DFT results

According to PET-OMat-S (machine-learned potential), Cu3WAs2 in P-4m2 has an elastic constant C44 of 31.79 GPa, a Poisson's ratio (Hill average) of 0.354, a longitudinal speed of sound in a polycrystal of 4.380 km/s, a transverse speed of sound in a polycrystal of 2.084 km/s and an elastic Debye temperature of 283.0 K. According to GGA-PBEsol, Ag2BiGaO4 in P-3m1 has an energy of formation of -0.87 eV/atom.